DFT results

Ca4GeP (P4/mmm); DFT-r2SCAN; minimum calcium–phosphorus bond distance d_min: 3.02 Å; minimum calcium–germanium bond distance d_min: 3.04 Å
Mg2Pd2Zr (Cmmm); DFT-r2SCAN; minimum magnesium–palladium bond distance d_min: 2.74 Å; minimum zirconium–palladium bond distance d_min: 2.88 Å
Fr2Pd3Te4 (Fmmm); r2SCAN+rVV10; minimum palladium–tellurium bond distance d_min: 2.63 Å; minimum francium–tellurium bond distance d_min: 4.01 Å
As4Cr3V (P2/m); DFT-r2SCAN; minimum chromium–arsenic bond distance d_min: 2.54 Å; minimum vanadium–arsenic bond distance d_min: 2.59 Å